DFT results

When CCHCHCC adsorbed on the Rh(211) surface is calculated with rev-vdW-DF2, the shortest bond from adsorbate C to surface Rh is 1.98 Å, the longest C-C bond length within the adsorbate is 1.46 Å and the longest C-H bond length within the adsorbate is 1.10 Å.